Computed values

formula; system; method; remark; nearest-neighbour Ti_ads–Al_surf distance [Å]; nearest-neighbour C_ads–Al_surf distance [Å]; nearest-neighbour Cl_ads–Al_surf distance [Å]; Ti-C bond length of the adsorbed species [Å]; longest C-H bond length in the adsorbate [Å]; Ti-Cl bond length of the adsorbed species [Å]
adsorbed Ti(CH3)Cl on the aluminum-terminated (110) surface of Al3Ti already bearing 5.7 Al(CH3) per square nanometer; 1.4 nm² surface supercell; rev-vdW-DF2; "the layer has a lower arrangement that the search missed; the search may have missed a lower arrangement of the layer"; 2.67; 2.17; 2.39; 2.25; 1.12; 2.53